C5 Y4 (Pbam), P_C (site 1 of 3), 1 out of 20 / hybrid DFT (HSE06) (remark: doubtful: the cells may differ in a second way, such as a distortion that only some of them made, so their differences needn't come from the stated change) / density of states within about 0.4 eV of the Fermi level: 0.254 states/eV per atom
CaSb2O4 (C2/m) / DFT (r2SCAN) (remark: doubtful: it relaxed to a cell whose proportions differ from the given one's by over 8%) / formation energy: -1.96 eV per atom
As1 Ca2 N1 Zn1 (P2_1/m), (100) slab, 6.3 Å thick / DFT-PBEsol / surface energy: 0.76 J/m²
B20 PdGa, (001) slab, 9.8 Å thick / r2SCAN+D3(BJ)-ATM (remark: doubtful: it includes the strain energy of another functional's geometry) / surface energy: 1.40 J/m²
antiperovskite Rb3AuO (Pm-3m), Cl substituting for O, 1 in 7 / r2SCAN+D3(BJ)-ATM (remark: doubtful: it includes the strain energy of another functional's geometry) / substitution energy: -1.10 eV
Au1 In1 Te3 Zr1, film with its surfaces parallel to the (010) planes, film thickness ~8 Å, plane indexed on the ordered lattice / hybrid DFT (HSE06) / ionization energy: 4.13 eV
Co1 Cu1 Ti6 (I4/mmm), (100) slab, 10.5 Å thick / hybrid DFT (HSE06) / work function: 3.82 eV
Se3 V2 (P2_1/m), (010) slab, 11.4 Å thick / DFT-PBEsol / mean distance to the nearest neighbour: 2.375 Å / distance between the film's outermost nuclei: 10.61 Å / shortest distance between two atoms: 2.279 Å
C1 Ce3 In1 (R-3m) / TM / largest spin moment on one atom: 0.609 μB
Cu2C2N2SeS (Cm) / DFT-PBEsol (remark: doubtful) / electron effective mass: 1.10 electron masses
As4 Mg2 Si1 Sn1 (I-4), (100) slab, 15.0 Å thick / MACE-MPA-0 (machine-learned potential) / surface energy: 0.72 J/m²
ordered Hg0.25Zn0.75S (Amm2) / DFT-PBEsol / lattice constant a: 3.868 Å / lattice constant b: 7.770 Å / lattice constant c: 11.02 Å / density: 5.267 g/cm³ / mean distance to the nearest neighbour: 2.348 Å / mean distance from Zn to its 4 nearest neighbours: 2.341 Å
Pd6Au5Al (Immm) / DFT-PBEsol / lowest optical phonon at the zone centre (negative if imaginary): 58.94 cm⁻¹
SrGe2Sb2 (C2/m) / DFT (r2SCAN) / bulk modulus: 41 GPa
Co3 Ni1 (I4/mmm), (100) slab, 3.5 Å thick / EAM (force field) / surface energy: 2.09 J/m²
Ga7 In1 S4 Se4 (Pm), Bi_Se (site 3 of 4), 1 out of 8 / DFT (LDA) (remark: doubtful: it includes the strain energy of another functional's geometry) / substitution energy: 2.20 eV
zinc molybdate (P2/c), As_O (2-fold site), 1 out of 16 / hybrid DFT (HSE06) (remark: doubtful: two programs disagree under PBEsol) / largest spin moment on one atom: 0.532 μB
MgAg8In2 (C2/m), (100) surface, 13.9 Å film / MS-PBEl (remark: doubtful: it includes the strain energy of another functional's geometry) / surface energy: 0.81 J/m²
Na5 O6 Pu1 (C2/m), P_O (site 1 of 2), 1 out of 18 / hybrid DFT (HSE06) (remark: doubtful: it includes the strain energy of another functional's geometry) / substitution energy: 5.88 eV
Fe1 Ga2 Ru3 (P4/mmm), Os_Fe, 1 out of 4 / BEEF-vdW / density of states within about 0.4 eV of the Fermi level: 0.789 states/eV per atom / spin polarisation near the Fermi level: 1.46 % / net spin moment of the cell: 1.452 μB / largest spin moment on one atom: 2.610 μB
potassium hexafluoroarsenate (C2/m), (001) slab, 12.6 Å thick / DFT (r2SCAN) / surface energy: 0.07 J/m²
Na4OI2 (I4/mmm), (100) surface, 9.3 Å film / hybrid DFT (HSE06) / calculated smallest direct gap: 3.361 eV
ordered Hf0.5Zr0.5Au (P4mm), neutral O_i, 32-atom cell, chemical potentials of the pure elements / WC (remark: doubtful: it includes the strain energy of another functional's geometry) / formation energy: -5.33 eV
Cs3 H3 K1 Na2 P3 (R3) / DFT (r2SCAN) / electron effective mass: 0.36 electron masses
Bi3Se3O (P63/m), neutral Bi-on-Se antisite, 28-atom cell / DFT (LDA) (remark: doubtful) / density of states within about 0.4 eV of the Fermi level: 0.280 states/eV per atom
RuBiSb (P21/c) / DFT (r2SCAN) / lattice constant a: 6.552 Å / lattice constant b: 6.842 Å / lattice constant c: 6.920 Å / density: 10.49 g/cm³ / mean distance to the nearest neighbour: 2.672 Å / β of the conventional cell: 118.2 °
C7 Nb2 Ta4 V1 (R3m) / PET-MAD-S 1.6 (machine-learned potential) / formation energy: -0.69 eV per atom
Au2 La1 Ni1 (Cmcm) / DFT (r2SCAN) / formation energy: -0.62 eV per atom
Pd5 Sn1 Y1 (P4/mmm), Sc_Y, 12.5% Sc-doped / WC / density of states within about 0.4 eV of the Fermi level: 0.218 states/eV per atom
Ba4 Ca2 Pb1 S2 Se6 Sr1 (P1) / hybrid DFT (HSE06) / energy of mixing from Ba2SrCaSe3S and Ba2PbCaSe3S in the P1 structure: 0.457 meV/atom
cubic titanium monoxide / DFT-PBEsol / bulk modulus: 249 GPa
Mg1 Na1 O2 Rb1 (C2/c), (001) slab, 9.3 Å thick / r2SCAN+D3(BJ) / calculated band gap: 2.19 eV